Crystal  Space group  Case  Functional  Remark  Result
MgCd3S4  R3m  -  PBEsol  -  theoretical smallest direct gap 1.344 eV
Co2AgAl3  Cm  -  PBEsol  -  formation energy -0.20 eV per atom
protoenstatite (magnesium metasilicate)  -  -4.5% biaxial strain parallel to (010)  LDA  -  longest distance from Mg to its first shell of neighbours 2.240 Å; strain normal to the (010) plane 4.779 %
SnSi5C4Ge2  P3m1  under biaxial strain of +3% in the (10-10) plane, other dimensions fixed  GFN1-xTB (tight binding)  -  density of states within about 0.4 eV of the Fermi level 0.112 states/eV per atom; energy relative to the unstrained cell 24.73 meV/atom; mean in-plane stress, positive in tension 8.052 GPa
TaSi5C6  P3m1  +3% biaxial strain in the (0001) plane, other dimensions held  PBE  doubtful  energy relative to the unstrained cell 30.30 meV/atom
In5AlN6  P31m  -  PBEsol  -  bulk modulus 146 GPa
PdRuFe4  Cmme  +2.4% biaxial strain parallel to (001)  LDA  -  net magnetic moment 1.92 μB per atom
MnFePtCo  P4mm  -  MACE-MPA-0 (machine-learned potential)  -  volume 13.2 Å³ per atom
SnMgO2  -  sheet, +1% biaxial strain in its plane  PBEsol  -  ionization potential 5.17 eV
InGaAl2N4  I-4  -  GW (G0W0@PBE)  -  theoretical band gap 3.48 eV
Pb2HfTiO6  P4mm  -  PBEsol  doubtful  shear modulus (Hill average) 38.96 GPa; Young's modulus (Hill average) 106.2 GPa
Sr2ZnTeO6  C2/m  -  PBE  -  mean electron effective mass 0.38 electron masses